HSE gives neutral antisite Y on the Bi sublattice (YBi) in AuBi$_2$Y (P4/mmm) (relative to the pure elements, supercell of 32 atoms) (remark: doubtful: it includes the strain energy of another functional's geometry) a formation energy of -1.8 eV.
r²SCAN gives neutral antisite Al on the Ga sublattice (AlGa) (site 2 of 4) in ordered In$_{0.375}$Ga$_{0.5}$Al$_{0.125}$N (Pm) (relative to the pure elements, supercell of 32 atoms) a formation energy of -1.8 eV.
rVV10 gives a neutral Mo vacancy (next to 4 S and 2 Te) in Mo4S3Se2Te3 (Pm) (24-atom cell, from the pure elements) a formation energy of 4.1 eV.
HSE predicts that the neutral Mg vacancy (VMg) in Cu$_2$MgO$_4$ (Imma) (relative to the pure elements, supercell of 28 atoms) (remark: doubtful: it includes the strain energy of another functional's geometry) has a formation energy of 8.3 eV.
DFT-LDA gives a neutral O vacancy in beta-PtO2 (Pnnm) (24-atom cell, O-rich) (remark: doubtful: it includes the strain energy of another functional's geometry) a formation energy of 3.6 eV.
r²SCAN-L predicts that a neutral Se vacancy (site 5 of 5) in NbMo3S3Se5 (Cm) (24-atom cell, from the pure elements) (remark: doubtful: it includes the strain energy of another functional's geometry) has a formation energy of 2.8 eV.
GGA-PBEsol gives the neutral N vacancy (VN) (site 2 of 3) in CN$_3$Nb$_4$Ta$_4$ (P3m1) (relative to the pure elements, supercell of 48 atoms) a formation energy of 3.5 eV.
GGA-PBEsol predicts that a neutral Ni-on-Co antisite in CoNi5Si6 (Pmm2) (48-atom cell, from the pure elements) has a formation energy of 0.0 eV.
DFT-LDA gives neutral antisite Pt on the Zr sublattice (PtZr) in PtSSe$_3$Zr (Pm) (relative to the pure elements, supercell of 24 atoms) (remark: doubtful: it includes the strain energy of another functional's geometry) a formation energy of 3.4 eV.
r²SCAN predicts that the neutral Ag vacancy (VAg) (site 1 of 5) in Ag$_{14}$InSn (P4/mmm) (relative to the pure elements, supercell of 32 atoms) has a formation energy of 0.9 eV.
rVV10 predicts that the neutral Mo vacancy (VMo) in Mo$_2$S$_6$W (Cm) (relative to the pure elements, supercell of 36 atoms) has a formation energy of 6.2 eV.
WC predicts that neutral antisite S on the Pt sublattice (SPt) in PtS$_2$ (Fd$\bar{3}$m) (24-atom supercell, S-rich conditions) (remark: doubtful: it includes the strain energy of another functional's geometry) has a formation energy of 1.1 eV.
HSE gives neutral antisite Si on the Sn sublattice (SiSn) (site 2 of 2) in ordered Sn$_{0.25}$Si$_{0.25}$Ge$_{0.5}$ (Pmc2$_1$) (relative to the pure elements, supercell of 32 atoms) (remark: doubtful: it includes the strain energy of another functional's geometry) a formation energy of -0.2 eV.
rMS-RPBEl gives a neutral Sc interstitial (Sc$_\text{i}$) in BiSb$_4$Sc$_5$ (Immm) (relative to the pure elements, supercell of 30 atoms) (remark: doubtful: it includes the strain energy of another functional's geometry) a formation energy of 2.9 eV.
HSE gives the neutral H vacancy (VH) in H$_2$I$_2$O$_3$Pb$_3$ (P$\bar{1}$) (relative to the pure elements, supercell of 40 atoms) (remark: doubtful: it includes the strain energy of another functional's geometry) a formation energy of 2.6 eV.
HSE gives a neutral Pb interstitial (Pb$_\text{i}$) in Pb$_6$SSe$_3$Te$_2$ (C2/m) (relative to the pure elements, supercell of 36 atoms) (remark: doubtful) a formation energy of 2.2 eV.